Calculated properties

compound & space group & case & method & remark & result \\
\hline
Ta$_{3}$W$_{2}$ & I4/mmm & - & BLYP & - & average volume per atom 17.9 Å3/atom \\
Cu2HgGeS2Te2 & C2 & - & SevenNet-l3i5 (machine-learned potential) & without LO-TO splitting & maximum zone-center phonon frequency (no LO-TO splitting) 302 cm⁻¹ \\
NiGeF$_{4}$ & Pmn2$_{1}$ & - & DFT (PBEsol) & - & largest atomic spin magnetic moment 1.615 μ_B \\
ScInGaAlAs$_{4}$ & Pm & - & r2SCAN meta-GGA & - & direction-averaged hole mass m$_{h}$ (harmonic mean) 0.183 m₀ \\
WTa2S4Se2 & P-6m2 & - & DFT-LDA & doubtful: it includes the strain energy of another functional's geometry & formation energy from the elements -1.02 eV per atom \\
MgZrPd$_{2}$ & P6$_{3}$/mmc & - & r2SCAN meta-GGA & - & formation energy from the elements -0.67 eV per atom \\
ScMnFe$_{2}$C & P4/mmm & - & DFT-LDA & - & electronic density of states near the Fermi level (within about 0.2 eV) 1.020 states/eV per atom; spin polarization near the Fermi level -47.23 %; largest atomic spin magnetic moment 1.098 μ_B \\
LaPdAuSn$_{2}$ & P4/nmm & uniaxially strained by -0.75% along [110] & r2SCAN meta-GGA & - & electronic density of states near the Fermi level (within about 0.2 eV) 0.384 states/eV per atom; strain energy per atom 0.272 meV atom⁻¹; uniaxial tensile stress (negative in compression) -0.510 GPa \\
TaIr$_{6}$Ni$_{2}$ & C2/m & - & MACE-MPA-0 (machine-learned potential) & - & formation energy from the elements -0.23 eV per atom \\
SrCuO$_{6}$I & P312 & - & DFT-LDA & - & electronic density of states near the Fermi level (within about 0.4 eV) 0.558 states/eV per atom \\
rock-salt CaO & Fm-3m & -2.4% uniaxial strain along [110] & r2SCAN meta-GGA & - & strain energy per atom 5.081 meV atom⁻¹; uniaxial tensile stress (negative in compression) -4.965 GPa \\
AlB7P6As2 & P3m1 & - & HSE06 hybrid DFT & - & electronic density of states near the Fermi level (within about 0.4 eV) 0.123 states/eV per atom \\